DFT results

[r2SCAN] Nb3Pt on Ge(111): γ_int = 0.35 J/m2
[r2SCAN+rVV10 with HSE06 band edges] Zn(0001) on a Nb2O5(111) substrate: Schottky barrier height for electrons = 0.52 eV